{"formula": "Ca4GaSn", "sg": "P4/mmm", "xc": "DFT-PBEsol", "product of resistivity and electron mean free path in the ab plane [10⁻¹⁶ Ω m²]": 20.84, "ρ_0λ along c [10⁻¹⁶ Ω m²]": 62.41, "Poisson's ratio (Voigt–Reuss–Hill average)": 0.308, "speed of sound (longitudinal, polycrystalline) [km s⁻¹]": 4.061, "v_t (polycrystal) [km s⁻¹]": 2.140, "Debye temperature Θ_D from the average sound velocity [K]": 221.2}